Compound & Space group & Theory & Cell volume per atom [Å³/atom] \\
\hline
K2UTaO6 & Fm-3m & r2SCAN+U & 14.3 \\